Computed values

At the rev-vdW-DF2 level, I6 Mn1 Ru1 (space group No. 12) (remark: doubtful) shows a V/N of 32.2 Å3/atom.

At the LAK level, Al2 In4 N3 Sb3 (space group No. 156) shows a DOS within ~0.4 eV of EF of 0.297 states/eV per atom.

At the DFT-PBEsol level, Ca5 Li2 (space group No. 15) shows a mean distance d_avg of the 8 nearest atoms from the Li site of 3.514 Å.

According to DFT-HSE06, Bi1 I6 In1 Na2 (space group No. 146) (biaxially strained by -0.5% in the (0001) plane) has a V/N of 42.5 Å3/atom.

At the DFT-HSE06 level, Hf4 Mo1 (space group No. 12) shows a V/N of 21.1 Å3/atom.

At the PET-OMAD-S (machine-learned potential) level, Mg2 Pb3 S8 Sn3 (space group No. 8) shows a formation energy of -0.72 eV per atom.

At the HSE12s level, In1 Sr1 (space group No. 63) shows a polycrystalline longitudinal sound velocity of 3.298 km/s, an isotropic aggregate VS of 1.971 km/s and a Debye temperature from elastic wave velocities of 197.0 K.

At the DFT-r2SCAN level, Pt3 Sn1 Te8 (space group No. 10) (biaxially strained by -4.5% in the (010) plane) shows a V/N of 26.1 Å3/atom.

According to DFT-PBEsol, Pt2 Sc1 Zn1 (space group No. 225) has a V/N of 15.6 Å3/atom.

At the DFT-r2SCAN level, Ag1 Au2 Ba4 Bi1 (space group No. 166) (at the lattice parameters of Ca4AgAu2Bi) shows a DOS within ~0.2 eV of EF of 0.449 states/eV per atom.

According to DFT-HSE06, Cl6 In2 Zr1 (space group No. 148) has a calculated bandgap energy of 3.50 eV.

According to MACE-MPA-0 (machine-learned potential), Co3 Fe2 Ni2 Pt1 (space group No. 25) has a frequency of the lowest Γ-point optical mode (negative values denote imaginary frequencies) of 105.4 cm^-1.